Ba2CaSnSeS3 (Pm); PBEsol; atomic volume 28.1 Å³/atom
K2H6GeO6 (R-3); r2SCAN; atomic volume 9.7 Å³/atom
ordered BeZnSe1.5Te0.5 (R3m); r2SCAN; atomic volume 21.4 Å³/atom
Al2In2N3As (R3m); PBEsol; atomic volume 15.4 Å³/atom